{"compound": "Ti(NH3)Cl(a) → Ti(NH3)(a) + Cl(a) on TiN(100)-N/Ti", "method": "RPBE//rev-vdW-DF2", "remark": "this method puts whole depositions too far uphill", "reaction energy (each species adsorbed separately) [eV]": 1.09}
{"compound": "Si2_ad → 2 Si_ad on Mo(321)", "method": "harmonic transition-state theory on r2SCAN+rVV10//rev-vdW-DF2", "remark": "the same calculation in rev-vdW-DF2 missed its lab check on barriers", "log10 of the backward rate constant in s⁻¹ (300 °C, per site at unit coverages)": 7.7}
{"compound": "methylated a-SiO2 representing SiOCH, with surface densities of 2.8 nm⁻² for Si-CH3 and 1.4 nm⁻² for OH", "system": "reaction O-H* + Si(nPr)(OMe)3 → O-Si(nPr)(OMe)2* + MeOH (Si(nPr)(OMe)3 = trimethoxy(propyl)silane), in-plane cell area 1.45 nm²", "method": "r2SCAN+rVV10", "remark": "this method missed its lab check on barriers; one patch of a glass that a learned potential made; the saddle covers only part of the step; the slab may have a lower form", "activation barrier (from the adsorbed state) [eV]": 1.19, "transition-state energy (relative to the separated reactants) [eV]": 0.19}
{"compound": "the reaction SiH3SiHSiH3* → SiH3SiH* + SiH3* on Si-terminated ZrSi2(021) (axes c < a < b)", "method": "optB88-vdW//rev-vdW-DF2", "remark": "the same calculation in rev-vdW-DF2 missed its lab check; an earlier saddle may be higher", "activation barrier from the adsorbed reactant [eV]": 0.54}